Calculated properties

Compound & Case & Method & Remark & Initial-state oxygen 1s core-electron binding energy minus its mean value in the film without defects [eV] & O 1s binding energy shift in the initial-state approximation, relative to the same atom without the defect [eV] \\
\hline
a-InGaZnO4 obtained at a quenching rate of 270 K ps⁻¹ & O atom (bonded to 1 In, 1 Ga and 1 Zn; to 1 In, 2 Ga and 1 Zn without the defect; 3.01 Å from the defect) at interstitial H (charge +1; as a hydroxyl; nearest metals Zn at 2.2 Å, Ga at 2.4 Å, Zn at 2.6 Å, Zn at 2.7 Å and In at 2.7 Å) & r2SCAN & not checked against measurements; a learned potential made the glass; without the cell's charged background, about 0.2 eV higher per unit of positive charge; with the core hole its sign may differ & 0.98 & 0.31 \\